tetragonal LaThH8 (lanthanum thorium hydride) (No. 123); PBE; total magnetic moment per atom: 0.0 μB/atom